First-principles data

At the binary-encounter-Bethe (BEB) theory on G0W0 levels//ωB97X-D3(BJ) level, gaseous TaCl(OMe) (name: chloro(methoxo)tantalum) (remark: not checked against measurements; a ground state's spin is unsure; spin-contaminated) shows a peak total electron-impact ionization cross section of 14.2 Å² and an electron energy at the peak of the ionization cross section of 68 eV.
According to r2SCAN, the Vac_Si–P_Si pair in zinc-blende CSi (minimum-energy geometry along the jump path) (remark: a rival form or path lies close; not checked against measurements) has a lowest principal value of the elastic dipole (positive if it expands the crystal) (charge 0) of -33.5 eV, a middle principal value of the elastic dipole (positive if it expands the crystal) (charge 0) of -6.9 eV and a highest principal value of the elastic dipole (positive if it expands the crystal) (charge 0) of 2.7 eV.
At the ωB97M-V/SMD//B3LYP-D4 level, Si-O bond cleavage in Si(CH2SiH3)(OH)2-OSiH3 by HF2⁻ in water (cluster model of a low-k film or silane monolayer) (3 additional explicit H₂O, etchant at 1 mol L⁻¹, associative reaction path) (remark: this method missed its lab check) shows a Gibbs energy of the first transition state relative to the separated reactants (Si-F forms, 25 °C) of 53.2 kJ/mol, a Gibbs energy of the intermediate relative to the separated reactants (adduct, 25 °C) of 40.3 kJ/mol and a Gibbs energy of the second transition state relative to the separated reactants (Si-O breaks and H transfer, 25 °C) of 54.2 kJ/mol.
At the ωB97M-V/SMD//B3LYP-D4 with no outer waters level, the aqueous conversion of [Ce(C3H6NO2)(H2O)6]²⁺ (distorted dodecahedral, doublet, ligand bound by 2 carboxyl O) to [Ce(C3H6NO2)(H2O)7]²⁺ (capped square antiprismatic, doublet, ligand bound by 2 carboxyl O) (balanced by liquid water; ligand, in any protonation state: β-alaninate) (remark: not checked against measurements) shows a standard Gibbs energy change at 25 °C of -0.4 kJ/mol.
According to HSE06, the Sn_Ga–Li_Ga pair in beta-Ga2O3 (space group C2/m) (charge 0, spin 1/2, on the Ga site with 6 O at a mean 2.00 Å and the Ga site with 6 O at a mean 2.00 Å, about C1 symmetry, nucleus: O with 2 Ga at 1.90 to 2.05 Å and 1 Li at 2.15 Å, with the most spin) has a principal ¹⁷O hyperfine value (smallest in size) of 80.2 MHz, a principal ¹⁷O hyperfine value (middle in size) of 82.9 MHz, a principal ¹⁷O hyperfine value (largest in size) of -315 MHz and a core-polarization part of the isotropic ¹⁷O hyperfine coupling of 113 MHz.
At the r²SCAN+rVV10 level, a cluster of 5 In atoms on Mo(110) precovered with 0.5 ML of O at threefold sites in a (2×1) pattern (unreacted with the surface) (remark: this method missed its lab check; a larger cell may hold a lower, longer shape) shows an energy of the heaped or upright form less the flat-lying form of 0.64 eV.
According to r²SCAN on HSE06 geometries, Pt_Hf in HfO4Zr (space group Pc) (polar orthorhombic phase, Hf and Zr in alternate (001) planes, charge -1, spin 1/2, about C1 symmetry, nucleus: O with 1 Hf at 2.03 Å and 2 Zr at 2.03 to 2.13 Å, 2.81 Å from the atom with the most spin) has a quadrupole coupling eQVzz/h of ¹⁷O of 0.89 MHz and a net spin on the atom (in its Voronoi cell) of 0.024 electrons.
At the r2SCAN level, a Ga atom (bonded to 4 O; 3.55 Å from the defect) at an O vacancy holding two H (charge +2; as one H on metal and a hydroxyl; the missing O was bonded to 1 In, 1 Ga and 2 Zn; nearest metals Zn at 1.9 Å, Zn at 2.0 Å, Ga at 2.2 Å, In at 2.4 Å and Ga at 3.5 Å) in a-InGaZnO (In:Ga:Zn = 1:4:1) (remark: such values missed their lab check; a learned potential made the glass; the structure isn't a minimum in HSE06) shows a quadrupole coupling C_Q of ⁷¹Ga of 24.3 MHz and a field-gradient asymmetry η of 0.47.
According to r²SCAN+rVV10, the reaction O-H* + WF6 → O-WF5* + HF (first ligand exchange) on OH/H-terminated Si0.5Ge0.5(100), OH on the dimer Si and H on the dimer Ge, alternating sides along the row (A = 1.22 nm² per surface cell) (remark: one random arrangement of the alloy) has a length of the new W-O bond in the product of 1.82 Å.
At the r²SCAN+rVV10 level, the band of the W-O stretch of O bonded to C and two W (mixed with the skeletal bend at C bonded to O, Ru and three W; one mode per cell) at the reacting site after the step Ru(dmbd)(CO)3 → Ru(dmbd)(CO)2* + CO* (dmbd = 2,3-dimethylbutadiene) on bare tungsten (110) substrate (in-plane cell area of 1.1 nm²) (remark: such values missed their lab check in r2SCAN+rVV10; the product may have lower forms) shows a harmonic wavenumber of 316 cm-1 and a harmonic wavenumber with D in place of H of 316 cm-1.
According to PBEsol at r²SCAN's lattice, the Ge_La–Al_La pair in hexagonal La2O3 (charge -3, at a 4-fold site of O, C1 symmetry, local vibrational mode: the 2nd highest of 4, mainly a stretch of O-Al) (remark: its lab check passed, but had no case like this) has a harmonic wavenumber of 654 cm-1.
At the r²SCAN+rVV10 on rev-vdW-DF2 geometries level, an ordered monolayer of the alkyne C10H18 (R-C≡CH → RCC* + ½ H2, R = octyl) on clean NiAl(110) (remark: this kind of calculation missed its lab check) shows a packing density with the lowest energy per molecule (out of 3.46 and 4.33) of 4.33 molecules/nm².
According to RPBE, Zr diffusion in bulk Cu (remark: the same calculation in r2SCAN missed its lab check) has an activation energy including any defect formation of 1.39 eV.
According to HSE06, Co on Al's site in rhombohedral LaAlO3 (space group R-3c) (remark: this method missed its lab check on levels) has an emission width at 300 K (electron capture at charge +1) of 0.63 eV.
According to LAK on r²SCAN geometries, S-doped 4H-SiC (P6₃mc, 1.3×10²¹ cm⁻³, 2.78% of Si sites substituted) (neutral dopants in a periodic supercell, hexagonal site with 4 C neighbours, lattice fixed at the undoped host's r2SCAN values, site symmetry m, without spin-orbit coupling) (remark: not checked against measurements; another form is close in energy, and other methods may prefer it) has a shift of the valence band edge on doping (aligned at the host's cores) of 0.049 eV, a spectral weight kept by the valence band edge of 81 %, a share of the valence band edge on S of 5.6 %, a shift of the conduction band edge on doping (aligned at the host's cores) of 0.141 eV, a spectral weight kept by the conduction band edge of 72 % and a share of the conduction band edge on S of 4.7 %.
At the RPBE ΔSCF on r²SCAN+rVV10 geometries level, a Ta atom (bonded to 5 N, and to N of the surface) of intact adsorbed Ta(NMe2)5 on clean (100) facet of the cubic polymorph of TaN (distorted structure) (0.65 nm⁻² coverage) (remark: its lab check passed, but had no case like this; the thin slab distorts; the surface is metastable, as it has a lower form; partly dissociated, with a bond stretched by over 18%; the slab is probably too thin, so it may be 0.4 eV off; its calibration, in a metal, may not carry over; less sure for a transition metal in a compound) shows a core-level Ta 4f7/2 binding energy (from the Fermi level, calibrated to one measured line) of 24.28 eV.
At the ωB97M-V/SMD//B3LYP-D4 level, the aqueous cleavage of the Si-Si bond of Si(SiH3)F2-SiH3 (a cluster model of silicon) by OH⁻ (no further explicit waters, etchant at 1 mol/L, associative path) (remark: this method missed its lab check; in ωB97M-V/SMD it lies below a neighboring minimum, so is no barrier from that side; with so few waters the separated reactants lie too high, so the etchant seems too reactive) shows a Gibbs energy of the third transition state relative to the separated reactants (H transfer, 25 °C) of -90.1 kJ/mol.
According to r²SCAN+rVV10, a free-standing (-101) film of 8 cation layers cut from monoclinic (P21/c) ZrO2 (with 4 H2O taken up on each face per 35 Å² cell) (remark: not checked against measurements) has a change from the bulk in the spacing between cation layers 1 and 2 (counted from the surface, mean of both faces) of 2.5 %, a change from the bulk in the spacing between cation layers 2 and 3 (counted from the surface, mean of both faces) of 1.1 %, a change from the bulk in the spacing between cation layers 3 and 4 (counted from the surface, mean of both faces) of 0.3 % and a change from the bulk in the spacing between cation layers 4 and 5 (counted from the surface, mean of both faces) of 0.7 %.
According to LAK on r²SCAN geometries, In-doped ZnTe (F-43m, 2.8×10²⁰ cm⁻³, 1.56% of Zn sites substituted) (periodically repeated neutral impurity, at the pure host's r2SCAN+rVV10 lattice constants, SOC not included) (remark: not checked against measurements) has a shift of the valence band edge on doping (aligned at the host's cores) of 0.001 eV, a spectral weight kept by the valence band edge of 99 %, a share of the valence band edge on In of 0.2 %, a spin splitting of the valence band edge (minority minus majority) of 0.006 eV, a shift of the conduction band edge on doping (aligned at the host's cores) of -0.019 eV and a spectral weight kept by the conduction band edge of 68 %.
At the r²SCAN+rVV10//rev-vdW-DF2 level, adsorbed CH3CH2CH → adsorbed CH3CH2C + adsorbed H on θ-CuAl2(101) with Al/Cu termination (remark: the same calculation in rev-vdW-DF2 missed its lab check) shows an activation barrier from the adsorbed reactant of 1.11 eV.
At the PBEsol ΔSCF on r²SCAN+rVV10 geometries level, a C atom (bonded to 3 F and C; one of 2 alike) of intact adsorbed hexafluoroacetylacetone (enol) on amorphous HfO2 with 6.7 F atoms/nm² (0.84 nm⁻² coverage) (remark: its lab check passed, but had no case like this; one small patch, and a learned potential made the glass; the surface is metastable, as it has a lower form; a bond of the surface opens) shows a core-level C 1s binding energy (from the vacuum level of the adsorbate-free surface, calibrated to one measured line) of 297.35 eV.
At the rev-vdW-DF2 + harmonic transition-state theory level, outward O diffusion at the C49-TiSi2(021) surface with Si termination (axes a < c < b, the most weakly bound atom of an adsorbed layer of 4.9 O atoms/nm² (4 per cell), with the others left on the surface, from its most stable site 2.37 to 4.73 Å deep to that up to 2.37 Å deep) (remark: not checked against measurements; the real surface would probably be partly covered by its own adatoms) shows a log10 of the rate constant in s⁻¹ (200 °C) of 6.5, a log10 of the rate constant in s⁻¹ (300 °C) of 7.6 and a log10 of the rate constant in s⁻¹ (400 °C) of 8.4.
At the PBEsol on HSE06 geometries level, the N_i–Fe_Ga pair in wurtzite GaN (charge -1, spin 3/2, about Cs symmetry, nucleus: Ga with 4 N at 1.92 to 1.96 Å, 3.06 Å from the atom with the most spin, mean of 2 alike) shows a quadrupole coupling eQVzz/h of ⁶⁹Ga of -10.5 MHz and a net spin on the atom (in its Voronoi cell) of 0.008 electrons.
According to r²SCAN molecular dynamics, a lattice Se atom given an initial recoil energy in Se2W (2H polytype, coordination 3 to W, 168-atom box at 0 K, r2SCAN+rVV10-relaxed lattice, recoil direction about 3° from [11-20], 47° away from a neighbour bond, impact parameter 0.2 Å relative to the Se atom 3.3 Å ahead, single 29.7 eV recoil trajectory) has a distance of the struck atom from its site (at 6.63 fs) of 0.56 Å, a distance of the struck atom from its site (at 8 fs) of 0.67 Å, a distance of the struck atom from its site (at 12.24 fs) of 1.00 Å, a distance of the struck atom from its site (at 18.44 fs) of 1.44 Å, a distance of the struck atom from its site (at 28.74 fs) of 1.93 Å and a distance of the struck atom from its site (at 41.1 fs) of 2.15 Å.
At the r2SCAN level, Ti on Si's site with added H near the interface of HfO2/SiO2 on Si0.75Ge0.25(001) strained to Si (3.2 Å into the Si0.75Ge0.25 from interface 1, the upper (001) face of Si0.75Ge0.25 against SiO2) (remark: one site in one model; the passivant doesn't stay bonded at the defect; includes a wider rearrangement of the stack; not checked against measurements) shows a binding energy (positive if bound) relative to interstitial H 6.6 Å into the Si0.75Ge0.25 (Fermi level at the VBM of Si0.75Ge0.25) of 1.23 eV.
According to RPBE on r²SCAN geometries, osmium diffusing interstitially in N6Ta5 (space group P63/mcm) (remark: not checked against measurements; may be a little too low, as the path may rely on the cell's periodic images) has a migration barrier (within the (001) plane) of 2.66 eV, a upper bound on the migration barrier (in all three dimensions) of 3.98 eV and a solution energy at the highest saddle (against bulk Os) of 8.37 eV.
At the r²SCAN on HSE06 geometries level, Hf on Ge's site next to Si on Ge's site in α-quartz GeO2 (space group P3121) (charge +1, spin 1/2, about C1 symmetry, nucleus: Hf with 4 O at 1.90 to 2.10 Å, part of the defect, 2.1 Å from the atom with the most spin) (remark: HSE06, which gave the structure, may spread the hole too far; the isotropic part lacks core polarization) shows an isotropic ¹⁷⁷Hf hyperfine coupling a of -22.9 MHz and an axial ¹⁷⁷Hf hyperfine coupling b (A∥ = a + 2b) of 0.66 MHz.
According to r²SCAN+rVV10, the band of the symmetric C-H stretch of CH3 bonded to N (5 modes per cell) at the reacting site after the step Hf(NMe2)4 → Hf(NMe2)3* + NMe2* on p(2×2) buckled-dimer reconstruction of clean Ge(100) (in-plane cell area of 1.3 nm²) (remark: the product may have lower forms) has a mean length of the stretching bonds of 1.099 Å and a Cartesian force constant between the bond's two atoms (along the bond) of 28.2 eV/Å².
According to RPBE//rev-vdW-DF2, HCO adsorbed on Ru(0001) precovered with 1.3 cod per nm² (1.59 nm² cell, cod: 1,5-cyclooctadiene) (remark: the same calculation in rev-vdW-DF2 missed its lab check on clean surfaces) has a formation energy (against CH4(g), H2O(g) and H2(g)) of 1.93 eV.
According to r2SCAN, Zn_Sc substitution at the Σ5 (310)[001] STGB in Cu3Au-type Al3Sc (areal solute density 0.95 atoms/nm²) has a shortest Zn-Al distance of 2.79 Å, a shortest Zn-Sc distance of 2.88 Å and an expansion normal to the boundary, relative to the clean one of -0.03 Å.
At the r²SCAN ΔSCF on r²SCAN+rVV10 geometries level, a surface Co atom (bonded to 9 Co, and to N of the adsorbate; 0.2 Å above the adsorbate-free surface's top heavy atom) beside intact adsorbed HNMe2 on bare Co(0001) (coverage 1.19 per nm²) (remark: its lab check passed, but had no case like this; its calibration, in a metal, may not carry over; about the mean of a spin-split line) shows a core-level Co 2p3/2 binding energy (from the Fermi level, calibrated to one measured line) of 778.34 eV.
At the r2SCAN level, an O atom (bonded to 2 Ga and 2 Zn; to 2 Ga and 1 Zn without the defect; 2.54 Å from the defect) at interstitial H (charge -1; as H on metal; nearest metals Ga at 1.5 Å, Ga at 2.5 Å, Ga at 2.7 Å, In at 2.9 Å and In at 3.2 Å) in a-InGaZnO (In:Ga:Zn = 2:3:1) (remark: not checked against measurements; a learned potential made the glass; usually not the lowest form at this charge; without the cell's charged background, about 0.2 eV higher per unit of positive charge; with the core hole its sign may differ) shows an initial-state O 1s binding-energy shift (relative to its element's mean in the defect-free film) of -0.41 eV and an initial-state O 1s binding-energy shift (relative to the same atom without the defect) of -0.31 eV.